Simulation summary

Within scalar-relativistic MP2, a single gas-phase pair of neutral Lu and Os atoms (collision: head-on, energy: CM frame, electronic state: lowest found) (remark: not checked against measurements) is found to have a distance of closest approach (at 300 eV) of 0.971 Å.

a single gas-phase pair of neutral Mo and Bi atoms (collision: head-on, energy: CM frame, electronic state: lowest found) was studied in scalar-relativistic LDA (remark: not checked against measurements; lacks spin-orbit coupling, which matters here), where its distance of closest approach (at 1 eV) equals 2.004 Å, its distance of closest approach (at 3 eV) equals 1.931 Å, its distance of closest approach (at 10 eV) equals 1.777 Å, its distance of closest approach (at 30 eV) equals 1.559 Å and its distance of closest approach (at 100 eV) equals 1.264 Å.

a single gas-phase pair of neutral Cr and Tl atoms (collision: head-on, energy: CM frame, electronic state: lowest found) was studied in scalar-relativistic ωB97M-V (remark: not checked against measurements; lacks spin-orbit coupling, which matters here), where its distance of closest approach (at 1 eV) equals 2.149 Å, its distance of closest approach (at 3 eV) equals 1.993 Å, its distance of closest approach (at 10 eV) equals 1.729 Å, its distance of closest approach (at 30 eV) equals 1.456 Å and its distance of closest approach (at 100 eV) equals 1.147 Å.

a single gas-phase pair of neutral K and Re atoms (collision: head-on, energy: CM frame, electronic state: lowest found) was studied in scalar-relativistic Hartree-Fock (remark: not checked against measurements; lacks spin-orbit coupling, which matters here), where its distance of closest approach (at 3 eV) equals 2.354 Å, its distance of closest approach (at 10 eV) equals 1.778 Å, its distance of closest approach (at 30 eV) equals 1.427 Å and its distance of closest approach (at 100 eV) equals 1.098 Å.